First-principles data

r²SCAN predicts that GdGa3O6 [C2/m] (remark: doubtful: the cell and its end members may not have kept one structure) has an energy of mixing from Ga2O3 and Gd2O3 in the C2/m structure of 83.87 meV/atom. r²SCAN+D3(BJ) predicts that the Nb-W compound NbW [Cmme, orthorhombic] has a density of states within about 0.2 eV of the Fermi level of 0.628 states/eV per atom, a mean Fermi velocity of 6.161 10⁵ m/s, a Drude plasma energy (mean over directions) of 7.221 eV, a resistivity times mean free path, ρλ (mean over directions) of 7.590 10⁻¹⁶ Ω m² and an energy relative to the Cmmm structure of 5.66 meV/atom. SevenNet-0 (machine-learned potential) gives TaSi2 [Fddd] (+6.75% shear strain between [100] and [001]) (remark: without LO-TO splitting) a top optical phonon of 340 cm⁻¹. GGA-PBEsol gives NaSr₂AcTe₃Se [Pm, monoclinic] a volume of 34.1 Å³ per atom. DFT-LDA gives the Ti-Ir compound TiIr₂ [Cmmm, orthorhombic] a volume of 14.1 Å³ per atom. SevenNet-l3i5 (machine-learned potential) predicts that LuSeF [P4/nmm, tetragonal] has a volume of 17.0 Å³ per atom. r²SCAN gives ZnTl₂SiP₄ [I-42m, tetragonal] a lowest optical phonon at the zone centre (negative if imaginary) of 56.80 cm⁻¹. PET-MAD-S 1.6 (machine-learned potential) gives Sn4SiGe3 [Cm] an energy of formation of 0.06 eV per atom.